formula, symmetry, theory, width of hyperbolic range [eV], mean interband ε2 from 800 to 2500 nm
BiScSbO6, #163, r2SCAN, 0.09, 0.74